Computed values

RuCoNiSi₆ [P3m1], +3% biaxial (0001) strain at constant perpendicular cell length; DFT-PBEsol; mean distance to the nearest neighbour: 2.358 Å; shortest distance from Si to its first shell of neighbours: 2.288 Å; longest distance from Si to its first shell of neighbours: 2.932 Å
Ti₃Cu₂Al [Pmmn], +2.4% strain along [010], no Poisson relaxation; DFT (r2SCAN); mean distance to the nearest neighbour: 2.620 Å; shortest distance from Ti to its first shell of neighbours: 2.714 Å; longest distance from Ti to its first shell of neighbours: 3.052 Å
Tl₂Zn₃N₂Te [P6/mmm], in the unit cell of Cs₂Zn₃N₂Te; DFT (LDA); mean distance to the nearest neighbour: 2.399 Å; mean distance from the Tl site to its 14 nearest neighbours: 3.620 Å
GaLu₃O₆ [R3], in the unit cell of GaSc₃O₆; DFT (r2SCAN); mean distance to the nearest neighbour: 1.989 Å; mean distance from the Lu site to its 6 nearest neighbours: 2.168 Å
rhodochrosite (MnCO₃), +2% biaxial (101̄0) strain at constant perpendicular cell length; DFT (r2SCAN); mean distance to the nearest neighbour: 1.476 Å; shortest distance from O to its first shell of neighbours: 1.295 Å; longest distance from O to its first shell of neighbours: 1.295 Å
ordered Si₀.₅Ge₀.₂₅Sn₀.₂₅ [Pmma], +1.6% strain along [100], no Poisson relaxation; DFT (LDA); mean distance to the nearest neighbour: 2.450 Å; shortest distance from Si to its first shell of neighbours: 2.397 Å; longest distance from Si to its first shell of neighbours: 2.426 Å
ordered Sn₀.₂₅Ge₀.₇₅ [P3m1], +2.4% strain along [0001], no Poisson relaxation; DFT-PBEsol; mean distance to the nearest neighbour: 2.549 Å; shortest distance from Ge to its first shell of neighbours: 2.500 Å; longest distance from Ge to its first shell of neighbours: 2.705 Å
TiWO₅ [Pmn2₁], +2.4% biaxial (001) strain at constant perpendicular cell length; DFT (r2SCAN); mean distance to the nearest neighbour: 1.809 Å; shortest distance from O to its first shell of neighbours: 1.688 Å; longest distance from O to its first shell of neighbours: 2.037 Å
ordered WSe₁.₂₅Te₀.₇₅ [Cm], +1.6% biaxial (100) strain at constant perpendicular cell length; PBE+D3(BJ); mean distance to the nearest neighbour: 2.594 Å; shortest distance from Se to its first shell of neighbours: 2.536 Å; longest distance from Se to its first shell of neighbours: 2.565 Å
GeSi₃C₃Sn [Pmm2], +3% strain along [100], no Poisson relaxation; DFT-PBE; mean distance to the nearest neighbour: 2.044 Å; shortest distance from Si to its first shell of neighbours: 1.911 Å; longest distance from Si to its first shell of neighbours: 1.959 Å
ordered Sn₀.₂₅Ge₀.₆₂₅Si₀.₁₂₅ [P3m1], +2.25% strain along [0001], no Poisson relaxation; DFT-PBEsol; mean distance to the nearest neighbour: 2.510 Å; shortest distance from Ge to its first shell of neighbours: 2.452 Å; longest distance from Ge to its first shell of neighbours: 2.702 Å
BaPbTi₂O₆ [Amm2], in the unit cell of BaPbSn₂O₆; DFT-PBEsol; mean distance to the nearest neighbour: 2.023 Å; mean distance from the Ti site to its 6 nearest neighbours: 2.069 Å
TiSn₃S₄Te₄ [C2/m], applied [100]–[010] shear of +3.6%; DFT (r2SCAN); mean distance to the nearest neighbour: 2.644 Å; shortest distance from S to its first shell of neighbours: 2.436 Å; longest distance from S to its first shell of neighbours: 2.667 Å
ZrNi₄As₂ [P4₂/mnm], +2% biaxial (001) strain at constant perpendicular cell length; DFT-PBEsol; mean distance to the nearest neighbour: 2.429 Å; shortest distance from Zr to its first shell of neighbours: 2.854 Å; longest distance from Zr to its first shell of neighbours: 3.140 Å
Pd₂Na [P6₃/mmc], +2.4% biaxial (0001) strain at constant perpendicular cell length; DFT-PBE; mean distance to the nearest neighbour: 2.864 Å; shortest distance from Pd to its first shell of neighbours: 2.694 Å; longest distance from Pd to its first shell of neighbours: 2.776 Å
BaCdSbF [P4/nmm], on the lattice of BaCdAsF; DFT (LDA); mean distance to the nearest neighbour: 2.690 Å; mean distance from the Sb site to its 4 nearest neighbours: 2.826 Å
Pb3SnSe4 [P4/mmm], +2.4% uniaxial strain along [110], other dimensions held; DFT-PBE; mean distance to the nearest neighbour: 3.071 Å; shortest distance from Sn to its first shell of neighbours: 3.052 Å; longest distance from Sn to its first shell of neighbours: 3.159 Å
InGa₂N₃ [I4̄m2], +2% biaxial (001) strain at constant perpendicular cell length; DFT-PBEsol; mean distance to the nearest neighbour: 2.018 Å; shortest distance from N to its first shell of neighbours: 1.988 Å; longest distance from N to its first shell of neighbours: 2.158 Å
Na₂ZnHfO₄ [C2/m], applied [010]–[100] shear of +3.6%; DFT-PBEsol; mean distance to the nearest neighbour: 2.160 Å; shortest distance from Zn to its first shell of neighbours: 2.095 Å; longest distance from Zn to its first shell of neighbours: 2.276 Å
ordered RuGe₀.₂₅Si₀.₇₅ [Pm], in the unit cell of Pt₄GeSi₃; DFT-PBEsol; mean distance to the nearest neighbour: 2.475 Å; mean distance from the Ru site to its 10 nearest neighbours: 2.690 Å
Ge₂O₃H₂ [R3̄], applied [112̄0]–[11̄00] shear of +1.5%; r2SCAN+D3(BJ); mean distance to the nearest neighbour: 1.611 Å; shortest distance from Ge to its first shell of neighbours: 1.492 Å; longest distance from Ge to its first shell of neighbours: 1.509 Å
Ba₂PbSn₃O₉ [P4/mmm]; DFT-PBE (remark: doubtful); mean distance to the nearest neighbour: 2.244 Å; lattice constant c: 12.46 Å; mean distance from the Sn site to its 6 nearest neighbours: 2.077 Å
YScInN3 [Cm], +4.5% shear strain between [001] and [010]; DFT (r2SCAN); mean distance to the nearest neighbour: 2.275 Å; shortest distance from Sc to its first shell of neighbours: 2.228 Å; longest distance from Sc to its first shell of neighbours: 2.434 Å
Ta₂PdS₆, two-dimensional (2D) nanosheet, ε_biax = +1.6% in plane; DFT (LDA); mean distance to the nearest neighbour: 2.388 Å; height between the outermost atoms: 3.584 Å; shortest distance from S to its first shell of neighbours: 2.318 Å; longest distance from S to its first shell of neighbours: 2.584 Å